AlFe2B2 MAB phase by PBE (remark: doubtful: the average over energy may be far from the value at the Fermi level itself, and can even change the other way) → DOS within ~0.4 eV of E_F 0.421 states/eV per atom
tetragonal ordered Ge0.5SiSn0.5C (#119), bismuth substituting for tin, 1/5 substitution by LDA → DOS within ~0.4 eV of E_F 0.169 states/eV per atom
trigonal ordered In0.5Ga0.5As0.5Sb0.5 (#156), tin substituting for antimony, ε_biaxial = +0.5%, strain plane (0001) in the ordered-cell basis, Sn doping level 25% by PBEsol → DOS within ~0.4 eV of E_F 0.194 states/eV per atom
monoclinic PtHfS2Te2 (#6) by rev-vdW-DF2 → DOS within ~0.4 eV of E_F 0.238 states/eV per atom
tetragonal AlCuPt2 (#123), neutral aluminum on the copper site, 32-atom host supercell by r2SCAN → DOS within ~0.4 eV of E_F 0.206 states/eV per atom
tetragonal Ti4O5 (#87), fluorine substituting for oxygen (5-fold site), 1/20 substitution by r²SCAN+D3(BJ)-ATM → DOS within ~0.4 eV of E_F 0.393 states/eV per atom
HfZr2N3 (P-6m2), W substituting for Hf, 25% W by PBEsol → DOS within ~0.4 eV of E_F 0.301 states/eV per atom
tetragonal ordered Sn0.5Ge0.5 (#119), arsenic substituting for germanium, +1.5% equibiaxial strain parallel to (001), As doping level 12.5% by r2SCAN → DOS within ~0.4 eV of E_F 0.167 states/eV per atom